{"compound": "Sr3SbBO3", "space_group": "P63/mmc", "system": "Li on Sr's site, site 4f at 1/3 2/3 0.61", "method": "r2SCAN with HSE06 band edges", "remark": "further charges may be stable", "emission width at 300 K (electron capture at charge 0) [eV]": 0.38}
{"compound": "B2 MnZn(100)", "space_group": "Pm-3m, no. 221", "system": "outermost layer Mn, subsurface Zn", "method": "r²SCAN", "work function [eV]": 4.06}
{"compound": "C6H3Cl2OTl", "space_group": "P2_1/c, no. 14", "system": "C vacancy (V(C)), site 4e at 0.46 0.19 0.6", "method": "r2SCAN+rVV10 with HSE06 band edges", "remark": "further charges may be stable", "unpaired electrons (charge +1)": 1, "unpaired electrons (charge 0)": 0.00}
{"compound": "Mg2OSe", "space_group": "Pmmn, no. 59", "system": "N-for-O substitution (N(O))", "method": "r2SCAN with HSE06 band edges", "transition level above valence band (0/-1) [eV]": 1.08, "transition level below conduction band (0/-1) [eV]": 2.49}
{"compound": "dolomite-type MgSn(BO3)2", "system": "H interstitial (H(i)), in the growth that favours it most", "method": "r2SCAN with HSE06 band edges", "formation energy with Fermi level at valence band top (charge +1) [eV]": -1.85, "formation energy with Fermi level at valence band top (charge 0) [eV]": 3.03, "formation energy with Fermi level at valence band top (charge -1) [eV]": 7.08}
{"compound": "β-Ga2O3", "space_group": "C2/m, no. 12", "system": "C-for-O substitution (C(O))", "method": "PBE0", "remark": "C_O(+5) may not be converged", "transition level above valence band (+5/+4) [eV]": 0.91}
{"compound": "baddeleyite-type HfO2", "system": "S-Ti pair (S(O)–Ti(Hf))", "method": "r²SCAN", "metastable transition level above valence band (+4/+3) [eV]": 1.69, "metastable transition level above valence band (+3/+2) [eV]": 0.38, "metastable transition level above valence band (+2/+1) [eV]": 1.71, "metastable transition level above valence band (+1/0) [eV]": 0.80}
{"compound": "Te2O5(100)", "space_group": "P2_1, no. 4", "system": "outermost layer O, subsurface O", "method": "r²SCAN", "surface energy [J/m²]": 0.74}
{"compound": "Ag2ZnP2O7", "space_group": "P42/mnm", "system": "(001) surface, ending in half a plane of Ag over 7 O, from the bulk band edges", "method": "HSE", "electron affinity [eV]": 2.29}
{"compound": "Mg3TeSe2", "space_group": "Cc", "system": "F on Se's site, site 4a at 0.39 0.25 0.63", "method": "r2SCAN+rVV10 with HSE06 band edges", "emission width at 300 K (hole capture at charge 0) [eV]": 0.61}
{"compound": "Ba2OTe", "space_group": "P4/nmm", "system": "(101) surface, ending in Te over Ba", "method": "r2SCAN+rVV10", "outer atoms move out from slab middle (Te) [Å]": -0.21}
{"compound": "Cu2CdSnTe2S2", "space_group": "Fmm2, no. 42", "system": "Cu vacancy (V(Cu)), in the growth that favours it most", "method": "r2SCAN+rVV10 with HSE06 band edges", "formation energy with Fermi level at valence band top (charge 0) [eV]": 0.45, "formation energy with Fermi level at valence band top (charge -1) [eV]": 0.48}